First-principles data

## cubic diamond (C), (N_C + Sn_C) complex, Cs geometry, charge q = -1
DFT-r2SCAN results
⟨d(N–C)⟩ over 2 C neighbors of the defect N: 1.344 Å
net spin magnetic moment: 0 μB